Calculated properties

Q: What does vdW-DF2 give for AuAl intermetallic (space group #194)?
A: The formation energy per atom is -0.42 eV atom⁻¹.
Experimentally, AuAl (β) has a formation enthalpy of -77.4 kJ/mol.

Q: What does r2SCAN+D3(BJ) give for Pt2S3Se5Ti2 (space group #6) (under uniaxial strain of +2.25% in the [001] direction) (remark: without LO-TO splitting)?
A: The highest Γ-point phonon frequency is 343 cm-1.

Q: What does GW (G0W0 from HSE06) give for delafossite silver aluminate (space group #166) (-0.75% (10-10) biaxial strain)?
A: The theoretical minimum vertical band gap is 4.064 eV.

Task: estimate the DFT (r2SCAN) result for TaWMo2As4 (tantalum tungsten molybdenum arsenide) (space group #38).
Answer: average DOS within approximately ±0.2 eV of the Fermi level 0.377 states/eV per atom

Task: estimate the HSE06+D3(BJ) result for S2Sb2Te (space group #166) (-1.5% (0001) biaxial strain).
Answer: theoretical electronic band gap 1.30 eV

Q: What does DFT-LDA give for BrCl2H3I3K3 (space group #1)?
A: The cell volume per atom is 32.8 A^3/atom.

Task: estimate the hybrid DFT (HSE06) result for vanadium phosphide (space group #109) (in the WP lattice) (remark: without LO-TO splitting).
Answer: highest Γ-point phonon frequency 372 cm-1

Q: What does MACE-MPA-0 (machine-learned potential) give for AuCu5Sn2 intermetallic (space group #139)?
A: The cell volume per atom is 15.4 A^3/atom.

Q: What does DFT (r2SCAN) give for Na3Au3H4F2 (space group Cm)?
A: The G_Hill is 7.97 GPa, the VRH Young's modulus is 21.70 GPa, the Poisson's ratio (Voigt–Reuss–Hill average) is 0.362, the polycrystalline longitudinal elastic wave velocity vl is 2.386 km s⁻¹ and the polycrystalline shear wave velocity is 1.110 km s⁻¹.

Q: What does DFT (r2SCAN) give for potassium metatitanate (space group #44)?
A: The lowest optical-branch frequency at the BZ center (negative for an imaginary mode) is 118.6 cm-1, the direction-averaged lattice contribution to the thermal conductivity at 300 K is 4.605 W m-1 K-1 and the average lattice thermal conductivity of the isotopically pure crystal at 300 K is 4.621 W m-1 K-1.

Task: estimate the HSEsol result for GeSiSn (space group #164) ((0001) biaxial strain, ε∥ = +4.5%, ε⊥ = 0).
Answer: average DOS within approximately ±0.2 eV of the Fermi level 0.035 states/eV per atom

Task: estimate the DFT (PBEsol) result for Zr4NiGa (space group I422).
Answer: average DOS within approximately ±0.2 eV of the Fermi level 1.125 states/eV per atom, G_Hill 24.16 GPa, VRH Young's modulus 67.98 GPa, C11 175.0 GPa, C12 99.41 GPa and C13 100.5 GPa

Task: estimate the DFT (PBEsol) result for La2AgAl7 intermetallic (space group #99) (remark: doubtful: the average over energy may be far from the value at the Fermi level itself, and can even change the other way).
Answer: average DOS within approximately ±0.2 eV of the Fermi level 0.381 states/eV per atom

Task: estimate the DFT (PBEsol) result for TiZrV2N4 (titanium zirconium vanadium nitride) (space group #156).
Answer: average DOS within approximately ±0.2 eV of the Fermi level 0.539 states/eV per atom, G_Hill 69.09 GPa, VRH Young's modulus 189.0 GPa, C11 317.1 GPa, C12 268.7 GPa and C13 110.8 GPa

Q: What does PBEsol+SOC give for LaSc2NC2 (space group P-3m1)?
A: The average DOS within approximately ±0.2 eV of the Fermi level is 0.943 states/eV per atom.

Q: What does DFT (r2SCAN) give for As2BIn3PSb (space group #8)?
A: The average B-site bond length (4 nearest neighbors) is 2.216 Å.

Q: What does DFT (r2SCAN) give for AsInO3 (space group #160)?
A: The formation energy per atom is -1.52 eV atom⁻¹.

Task: estimate the hybrid DFT (HSE06) result for Sr8RuPt3 intermetallic (space group #221) (remark: without LO-TO splitting).
Answer: highest Γ-point phonon frequency 148 cm-1

Task: estimate the DFT (r2SCAN) result for AlAsGa6Sb6 (space group #44) (under uniaxial strain of +1% in the [100] direction).
Answer: cell volume per atom 28.1 A^3/atom

Q: What does DFT (r2SCAN) give for Cu3Se3TeV (space group #160) (in the Cu3VS3Te lattice)?
A: The theoretical minimum vertical band gap is 1.300 eV.

Q: What does DFT (PBEsol) give for ZrMnCoSi (zirconium manganese cobalt silicide) (space group #216)?
A: The maximum phonon frequency at Γ (simulation cell) is 338.7 cm-1.

Q: What does DFT-LDA give for HgLi2SeSnTe3 (space group #8) (under uniaxial strain of +0.8% in the [010] direction)?
A: The theoretical minimum vertical band gap is 0.401 eV.

Task: estimate the DFT (PBEsol) result for HfTiMnRh intermetallic (space group #99).
Answer: average DOS within approximately ±0.2 eV of the Fermi level 0.265 states/eV per atom, mean Fermi velocity ⟨vF⟩ 3.790 10⁵ m/s, G_Hill 80.08 GPa, VRH Young's modulus 211.8 GPa, C11 349.1 GPa and C12 108.4 GPa

Task: estimate the hybrid DFT (HSE06) result for Au2AgZn intermetallic (space group #225) (under 16 GPa pressure).
Answer: average DOS within approximately ±0.2 eV of the Fermi level 0.214 states/eV per atom and mean Fermi velocity ⟨vF⟩ 16.72 10⁵ m/s